First-principles data

## clean Mo(110), reaction [C7H5O2]* + MoO2Cl2 → Cl* + [C7H5O2]MoO2Cl* at a full inhibitor layer of benzoic acid (bound by PhCOOH → C7H5O2* + ½ H2; 2.0 per nm²), cell footprint 1.54 nm²
rev-vdW-DF2//r2SCAN+rVV10 results
remark: not checked against measurements
reaction energy with the products still adsorbed, referenced to the separated reactants: -0.91 eV

## clean Cu(111), reaction [C6H6N]* + Ru(EtCp)(NC4H4) → EtCp* + [C6H6N]Ru(NC4H4) (Ru(EtCp)(NC4H4) = (ethylcyclopentadienyl)(pyrrolyl)ruthenium) at a full inhibitor layer of aniline (bound by aniline → C6H6N* + ½ H2; 5.4 per nm²), cell footprint 1.48 nm²
r2SCAN+rVV10 results
remark: not checked against measurements; a surface atom is drawn up, over an unknown barrier
reaction energy from the separated reactants to the separated products: 4.77 eV

## amorphous HfO2 with 6.7 OH/nm², reaction [C3H7O]* + Hf(NMe2)4 → NMe2* + [C3H7O]Hf(NMe2)3 (Hf(NMe2)4 = tetrakis(dimethylamido)hafnium) at a full inhibitor layer of isopropanol (bound by iPrOH + OH* → C3H7O* + H2O; 5.0 per nm²), cell footprint 1.19 nm²
optB88-vdW//r2SCAN+rVV10 results
remark: not checked against measurements; one patch of a glass that a learned potential made
reaction energy with the products still adsorbed, referenced to the separated reactants: -0.32 eV

## clean Ru(0001), reaction Ru(EtCp)2 → C14H17Ru* + H* (by C-H scission; Ru(EtCp)2 = bis(ethylcyclopentadienyl)ruthenium) at a full inhibitor layer of (tert-butyl)(dimethylamino)dimethylsilane (bound by SiMe2(tBu)(NMe2) → SiC8H20N* + ½ H2; 1.9 per nm²), cell footprint 1.57 nm²
optB88-vdW//r2SCAN+rVV10 results
remark: not checked against measurements; the inhibitors move aside, over an unknown barrier
reaction energy with the products still adsorbed, referenced to the separated reactants: 0.48 eV